formula	system	theory	remark	quadrupole coupling C_Q of ¹¹⁵In [MHz]
a-InGaZnO4	In atom (bonded to 6 O at 2.07 to 2.35 Å), undefected host, quenched structure no. 7	r²SCAN with semicore states	such values missed their lab check, which had only other elements; a learned potential made the glass	-284